Task: estimate the r2SCAN ΔSCF on r2SCAN+rVV10 geometries result for a C atom (bonded to 3 H and Ga; one of 2 alike) of intact adsorbed GaMe3 on NiSi(010) (clean surface, Pnma indexing, b = shortest axis) (adsorbate coverage of 0.89 per nm²) (remark: its lab check passed, but had no case like this; the thin slab distorts; the surface is metastable, as it has a lower form; at best metastable, as a reacted form is lower).
Answer: core-level C 1s binding energy (from the Fermi level, calibrated to one measured line) 283.14 eV

Q: What does RPBE give for W at the Rh Σ3 (111)[1-10] symmetric tilt GB (fcc) (0.75 nm² per solute atom) (remark: only its sign in r2SCAN was checked against measurements)?
A: The Rice-Wang change in the work of separation per solute atom (negative if embrittling) (solute at its most stable site on either fracture surface) is -0.29 eV.

Q: What does DFT-r2SCAN give for an excess chlorine atom in a-TaN (in one cell, at the most stable site, with nearby atoms Ta 2.48, Ta 2.49, Ta 2.50, N 2.71, N 2.79, N 2.81, Ta 3.02 Å away) (remark: a most stable site has a host atom moved to another place, and a lower one may have been missed; a learned potential made the glass)?
A: The vibrational frequency of Cl in the fixed host (lowest of three modes) is 162 cm⁻¹, the vibrational frequency of Cl in the fixed host (middle of three modes) is 317 cm⁻¹ and the vibrational frequency of Cl in the fixed host (highest of three modes) is 349 cm⁻¹.

Q: What does PBE0-D3(BJ)//ωB97X-D3(BJ) give for the gas-phase dissociative electron attachment e⁻ + nBuNH2 → CH3CH2CH2CHNH2 + H⁻ (parent molecule: butylamine) (remark: not checked against measurements)?
A: The thermochemical threshold energy at 0 K is 3.13 eV.

Task: estimate the PBEsol ΔSCF on r2SCAN+rVV10 geometries result for a C atom (bonded to 3 H and Si; one of 3 alike) of intact adsorbed SiMe3(NMe2) on fluorinated monoclinic HfO2(-111), with 18.3 F per nm² (coverage 0.76 per nm²) (remark: its lab check passed, but had no case like this; the surface is metastable, as it has a lower form; a bond of the surface opens).
Answer: core-level C 1s binding energy (from the vacuum level of the adsorbate-free surface, calibrated to one measured line) 291.24 eV

Q: What does PW6B95-D3(BJ)//ωB97X-D3(BJ) give for the reactant complex (RC) of MoCl5(g) + Si(OCH3)(OSiH3)3(g) → Mo(OSi(OSiH3)3)Cl4(g) + CH3Cl(g) (doublet; second reactant: a molecular model of a methoxy group; surface modeled: silica) (remark: not checked against measurements)?
A: The enthalpy at 298 K relative to the separated reactants is -73.4 kJ/mol.

Task: estimate the RPBE//rev-vdW-DF2 result for acac adlayer on mixed Co/Si-terminated CoSi(100) (1.56 nm² cell, acac: acetylacetonate) (remark: not checked against measurements).
Answer: mean formation energy per adsorbate (0.6 per nm², against CH4(g), H2O(g) and H2(g)) 5.96 eV, mean formation energy per adsorbate (1.3 per nm², against CH4(g), H2O(g) and H2(g)) 5.96 eV, mean formation energy per adsorbate (1.9 per nm², against CH4(g), H2O(g) and H2(g)) 6.17 eV, mean formation energy per adsorbate (2.6 per nm², against CH4(g), H2O(g) and H2(g)) 6.30 eV, mean formation energy per adsorbate (3.2 per nm², against CH4(g), H2O(g) and H2(g)) 6.45 eV and mean formation energy per adsorbate (3.8 per nm², against CH4(g), H2O(g) and H2(g)) 6.94 eV

Task: estimate the HSE06 on r2SCAN+rVV10 geometries result for a free-standing rutile (P42/mnm) SnO2(100) slab with 6 cation layers (both in-plane lattice parameters strained by -2%, bare faces) (remark: not checked against measurements; the k-mesh can miss a band edge).
Answer: electron affinity (from the bulk band edge, mean of both faces) 6.26 eV

Q: What does PBEsol + Boltzmann transport give for CrB-type HfAl (remark: the same calculation in r2SCAN missed its lab check)?
A: The phonon-limited resistivity at 673 K (along a) is 36.9 μΩ cm, the phonon-limited resistivity at 673 K (along b) is 112 μΩ cm, the phonon-limited resistivity at 673 K (along c) is 90.1 μΩ cm and the phonon-limited resistivity at 673 K (averaged over directions) is 63.7 μΩ cm.

Task: estimate the rev-vdW-DF2 result for interstitial H inside the layer in free-standing monolayer 2H-MoS2 (remark: the same atoms are lower as another defect; not checked against measurements).
Answer: formation energy when neutral (from H2 gas) 1.76 eV

Q: What does DFT-r2SCAN give for an O atom (bonded to 4 Zn; 2.70 Å from the defect) at interstitial H (charge -1; as H on metal; nearest metals Zn at 1.7 Å, In at 2.1 Å, Zn at 2.3 Å, Ga at 2.6 Å and In at 3.2 Å) in non-crystalline In–Ga–Zn oxide with [In]:[Ga]:[Zn] = 1:1:2 (remark: not checked against measurements; a learned potential made the glass; usually not the lowest form at this charge; without the cell's charged background, about 0.2 eV higher per unit of positive charge; with the core hole its sign may differ)?
A: The initial-state O 1s binding-energy shift (relative to its element's mean in the defect-free film) is -0.17 eV and the initial-state O 1s binding-energy shift (relative to the same atom without the defect) is -0.17 eV.

Q: What does PBE0-D3(BJ)//ωB97X-D3(BJ) give for electron-impact ion-pair formation from gas-phase Si(SiH3)F yielding SiF⁺ and SiH3⁻ (remark: not checked against measurements)?
A: The thermochemical threshold energy at 0 K is 8.55 eV.

Q: What does DFT-r2SCAN give for rhombohedral aluminum oxide in R-3c (corundum prototype, [2-1-13] tensile test, uniaxial stress state)?
A: The lowest phonon frequency (over a small supercell's wavevectors without the translations, negative if imaginary, at 8.8% tensile strain) is 4.87 THz.

Q: What does ωB97M-V//ωB97X-D3(BJ) give for the gas-phase dissociation CH2NHMe⁺ → CH2=NH + CH3⁺ (parent molecule: methylaminomethyl radical) (remark: not checked against measurements)?
A: The dissociation energy at 0 K is 4.81 eV.

Task: estimate the HSE06 at r2SCAN's lattice result for F on O's site in HfSiO4 in I41/amd (charge +1, Cs symmetry).
Answer: bond length F-Si (at the defect) 1.671 Å

Q: What does PBE0-D3(BJ)//ωB97X-D3(BJ) give for gaseous PbH4 (name: lead tetrahydride) (remark: not checked against measurements)?
A: The vertical ionization energy is 10.92 eV and the adiabatic ionization energy (the cation is in loosely held pieces) is 8.31 eV.